When C5H9DyN2O8 (space group C2221) is calculated with DFT-HSE06 (remark: 4f levels left out), the calculated band gap is 6.36 eV. When orthorhombic MoScB2 (space group Pmc21, #26) is calculated with DFT-r2SCAN, the calculated band gap is 0.00 eV.